Computed values

Formula  Space group  Functional  Formation energy per atom [eV atom⁻¹]
NiZnTi$_{2}$O$_{6}$  R3, no. 146  PBEsol  -2.3